Simulation summary

Q: What does LAK on r2SCAN geometries give for an In atom (bonded to 6 O; 3.13 Å from the defect) at interstitial H (charge -1; as a hydroxyl; nearest metals Ga at 2.5 Å, Zn at 2.5 Å, In at 2.7 Å, Zn at 3.0 Å and In at 3.1 Å) in InGaZnO4 (amorphous, low density, 5.24 g/cm³) (remark: such values missed their lab check, which had only other elements; a learned potential made the glass; it may ionize in a larger cell; metals trap two of the electrons, and in HSE06 such forms are almost never as stable as charge +1; includes a lasting rearrangement of the glass; the sign means little, as η is near 1)?
A: The quadrupole coupling C_Q of ¹¹⁵In is 155 MHz.

Q: What does r2SCAN meta-GGA give for an In atom (bonded to 6 O at 2.13 to 2.41 Å) in a-InGaZnO (In:Ga:Zn = 10:1:1) (defect-free, quenched sample 3) (remark: such values missed their lab check, which had only other elements; a learned potential made the glass; the sign means little, as η is near 1)?
A: The quadrupole coupling C_Q of ¹¹⁵In is 75 MHz and the field-gradient asymmetry η is 0.97.